Ca2Ni2GaC (Immm), (100) surface, 8.0 Å film by hybrid DFT (HSE06) => density of electronic states g(E) within roughly 0.2 eV on either side of the Fermi level 0.526 states/eV per atom
ScSbTe(100) slab (Pnma), t_film = 15.0 Å by PET-OMAD-S (machine-learned potential) => surface energy 0.87 J m⁻²
Cu4Pd(010) slab (C2/m), t_film = 5.5 Å by DFT (r2SCAN) (remark: doubtful) => density of electronic states g(E) within roughly 0.2 eV on either side of the Fermi level 0.406 states/eV per atom
Al8Ir2W (Immm) by DFT (r2SCAN) => enthalpy of formation -0.57 eV/atom
scandium iodide, Ti(Sc) defect in a sheet, substitution level 1/8 by PET-OMat-S (machine-learned potential) => energy of substitution 2.03 eV
iron monosilicide (Pm-3m), Os(Fe) defect, with 12.5% osmium by LDA+SOC => density of electronic states g(E) within roughly 0.4 eV on either side of the Fermi level 0.444 states/eV per atom
AuMgBa (P-6m2), C(i)^{0} defect, supercell of 24 atoms by DFT (r2SCAN) => maximum atomic displacement in the host lattice 0.286 angstrom
Cu3CaGe4O12 (Im-3) by MACE-MPA-0 (machine-learned potential) => GH 105.7 GPa, Hill-averaged Young's modulus 266.6 GPa, single-crystal elastic constant C11 325.1 GPa, single-crystal elastic constant C12 115.9 GPa, single-crystal elastic constant C44 106.5 GPa, νH 0.261
Mn3Fe2Co2 (R3m), (11-20) surface, 4.8 Å film by DFT (PBEsol) (remark: doubtful) => WF 4.24 eV
Co2ZnSi (Cmmm) by hybrid DFT (HSE06) => density of electronic states g(E) within roughly 0.4 eV on either side of the Fermi level 0.355 states/eV per atom, GH 103.6 GPa, Hill-averaged Young's modulus 266.8 GPa, νH 0.288, polycrystalline P-wave velocity 6.529 km/s, transverse wave speed cT in a polycrystalline solid 3.564 km/s
HfCoNiGa (F-43m) by DFT (r2SCAN) => enthalpy of formation -0.52 eV/atom
Na12P4SbSe15 (R3m) by DFT (r2SCAN) => max. atomic spin moment ms 0.279 μB
Zn2La13 (P-1) by DFT (r2SCAN) => cell parameter a 6.663 angstrom, b-axis lattice constant 8.812 angstrom, unit cell dimension c 9.658 angstrom
Rh3MnTi4 (P4/mmm), Ru(Rh) defect (next to 1 Mn, 5 Rh and 8 Ti), substitution level 1/12 by HSEsol (remark: doubtful: the cells may differ in a second way, such as a distortion that only some of them made, so their differences needn't come from the stated change) => density of electronic states g(E) within roughly 0.4 eV on either side of the Fermi level 0.585 states/eV per atom
Bi2O2ClBr, V(Br)^{0} defect in a sheet, in-plane strain εxx = εyy = -2%, 24 atoms per cell, elemental reference states by WC (remark: doubtful: it includes the strain energy of another functional's geometry) => formation energy E_f 2.99 eV
ordered Mg0.5Cd0.5Se (Cm) by DFT (r2SCAN) => cell parameter a 15.75 angstrom, b-axis lattice constant 4.282 angstrom, unit cell dimension c 10.16 angstrom